First-principles data

## amorphous Hf39Al21La20Ti20 oxide
r²SCAN results
remark: a learned potential made the glass
low-frequency dielectric constant: 17.3

## melt-quenched amorphous In<sub>2</sub>O<sub>3</sub>–ZnO–Ga<sub>2</sub>O<sub>3</sub>–SnO<sub>2</sub> (56.1 mol% In<sub>2</sub>O<sub>3</sub>, 24.4 mol% ZnO, 6.5 mol% Ga<sub>2</sub>O<sub>3</sub>, 13 mol% SnO<sub>2</sub>)
r²SCAN results
remark: a learned potential made the glass
low-frequency dielectric constant: 15.4

## amorphous Al51Ca27Ba22 oxide
r²SCAN results
remark: a learned potential made the glass
low-frequency dielectric constant: 12.1

## melt-quenched amorphous Si<sub>0.58</sub>Al<sub>0.42</sub>O<sub>1.21</sub>N<sub>0.38</sub>
r²SCAN results
remark: a learned potential made the glass
low-frequency dielectric constant: 6.47

## melt-quenched amorphous In<sub>2</sub>O<sub>3</sub>–Ga<sub>2</sub>O<sub>3</sub>–GeO<sub>2</sub> (41.7 mol% In<sub>2</sub>O<sub>3</sub>, 25 mol% Ga<sub>2</sub>O<sub>3</sub>, 33.3 mol% GeO<sub>2</sub>)
r²SCAN results
remark: a learned potential made the glass
low-frequency dielectric constant: 13.0

## melt-quenched amorphous B<sub>37</sub>H<sub>27</sub>N<sub>28</sub>Si<sub>8</sub> (mass density 1.893 g cm⁻³)
r²SCAN results
remark: a learned potential made the glass
low-frequency dielectric constant: 6.13

## melt-quenched amorphous La<sub>2</sub>O<sub>3</sub>–HfO<sub>2</sub>–Al<sub>2</sub>O<sub>3</sub>–TiO<sub>2</sub> (26.8 mol% La<sub>2</sub>O<sub>3</sub>, 38 mol% HfO<sub>2</sub>, 14.1 mol% Al<sub>2</sub>O<sub>3</sub>, 21.1 mol% TiO<sub>2</sub>)
r²SCAN results
remark: a learned potential made the glass
low-frequency dielectric constant: 22.6

## melt-quenched amorphous Hf<sub>0.45</sub>Y<sub>0.31</sub>La<sub>0.24</sub>O<sub>0.69</sub>N<sub>0.69</sub>
r²SCAN results
remark: a learned potential made the glass
low-frequency dielectric constant: 22.6

## melt-quenched amorphous Al<sub>2</sub>O<sub>3</sub>–TiO<sub>2</sub> (61.3 mol% Al<sub>2</sub>O<sub>3</sub>, 38.7 mol% TiO<sub>2</sub>)
r²SCAN results
remark: a learned potential made the glass
low-frequency dielectric constant: 12.7

## melt-quenched amorphous C<sub>42</sub>Si<sub>58</sub> (mass density 2.658 g cm⁻³)
r²SCAN results
remark: a learned potential made the glass
low-frequency dielectric constant: 13.4

## melt-quenched amorphous WO<sub>3</sub>–TeO<sub>2</sub> (40 mol% WO<sub>3</sub>, 60 mol% TeO<sub>2</sub>)
r²SCAN results
remark: a learned potential made the glass
low-frequency dielectric constant: 23.6

## melt-quenched amorphous Ta<sub>2</sub>O<sub>5</sub>–SiO<sub>2</sub>–HfO<sub>2</sub> (34.2 mol% Ta<sub>2</sub>O<sub>5</sub>, 47 mol% SiO<sub>2</sub>, 18.8 mol% HfO<sub>2</sub>)
r²SCAN results
remark: a learned potential made the glass
low-frequency dielectric constant: 10.9